DFT results

* trigonal Ga$_2$Cu$_2$CaLa (space group P$\bar{3}$m1): r²SCAN heat of formation -0.4 eV/atom
* MnCuP4 (space group P2/m): HSE06 heat of formation 0.1 eV/atom
* SrGeN2 (space group I-42d): HSE06 heat of formation -0.6 eV/atom
* Zr8FeNiCo2 (space group P422): PBEsol heat of formation -0.3 eV/atom